First-principles data

Al₅N₂As₂Sb (space group R3m, rhombohedral) by vdW-DF-cx (remark: doubtful) => N(E) within ~0.2 eV of E_F 0.135 states/eV per atom
Rh₂CoAl₃ (space group P4/mmm, tetragonal) by DFT-HSE06 => N(E) within ~0.2 eV of E_F 0.187 states/eV per atom, spin polarisation in the vicinity of the Fermi level 29.07 %, G_Hill 111.4 GPa, Young's modulus (Voigt–Reuss–Hill average) 277.2 GPa, elastic modulus C11 346.3 GPa, elastic modulus C12 99.60 GPa
alpha-WC, +2.4% uniaxial strain parallel to [0001] by optPBE-vdW => N(E) within ~0.2 eV of E_F 0.134 states/eV per atom, elastic strain energy 15.55 meV atom⁻¹, σ_uniaxial (tensile > 0) 19.31 GPa
Ti4WCo3 (space group P4/mmm) by LDA+SOC => N(E) within ~0.2 eV of E_F 0.987 states/eV per atom
WMoRu2 (space group Cmmm) by DFT-PBEsol => N(E) within ~0.2 eV of E_F 0.998 states/eV per atom, Fermi velocity averaged over the Fermi surface 5.133 10⁵ m/s, G_Hill 134.5 GPa, Young's modulus (Voigt–Reuss–Hill average) 353.4 GPa, directionally averaged bare plasma frequency 8.567 eV, direction-averaged resistivity scaling figure of merit (ρ_0λ) 4.543 10⁻¹⁶ Ω m²
CaCo2SiP (space group I4mm) by DFT (LDA) => N(E) within ~0.2 eV of E_F 0.584 states/eV per atom
ZrPd2In (space group Fm-3m) by sX-LDA => N(E) within ~0.2 eV of E_F 0.617 states/eV per atom, Fermi velocity averaged over the Fermi surface 4.735 10⁵ m/s
Ti2Ir3Al (space group P4/mmm) by PBEsol+SOC => N(E) within ~0.2 eV of E_F 0.616 states/eV per atom
Ir₂PtNi (space group I4̄m2, tetragonal) by WC => N(E) within ~0.2 eV of E_F 1.173 states/eV per atom, Fermi velocity averaged over the Fermi surface 3.398 10⁵ m/s
VW₃ (space group P4/mmm, tetragonal) by DFT-r2SCAN => N(E) within ~0.2 eV of E_F 0.362 states/eV per atom, Fermi velocity averaged over the Fermi surface 7.219 10⁵ m/s, directionally averaged bare plasma frequency 6.491 eV, basal-plane Drude plasma energy ħω_p 6.425 eV, Drude ħω_p (c-axis component) 6.620 eV, direction-averaged resistivity scaling figure of merit (ρ_0λ) 10.48 10⁻¹⁶ Ω m²
CuSn2 (space group I4/mcm) by MS1 => N(E) within ~0.2 eV of E_F 0.390 states/eV per atom
CaMgSn (space group P6₃mc, hexagonal) by DFT (LDA) => N(E) within ~0.2 eV of E_F 0.148 states/eV per atom
ZrNb₂WP₄ (space group Pmm2, orthorhombic) by DFT-r2SCAN => N(E) within ~0.2 eV of E_F 0.362 states/eV per atom
Ti₃RuAl₂ (space group P4/mmm, tetragonal) by DFT-PBEsol => N(E) within ~0.2 eV of E_F 1.105 states/eV per atom, G_Hill 48.07 GPa, Young's modulus (Voigt–Reuss–Hill average) 128.7 GPa, elastic modulus C11 241.4 GPa, elastic modulus C12 80.03 GPa, elastic modulus C13 125.0 GPa
V₅W₃ (space group Cmmm, orthorhombic) by AM05 => N(E) within ~0.2 eV of E_F 1.092 states/eV per atom
Ge₃S₄Te₂ (space group P3̄m1, trigonal), lattice fixed to that of Hf₃S₄Te₂ by r²SCAN+rVV10 => N(E) within ~0.2 eV of E_F 0.378 states/eV per atom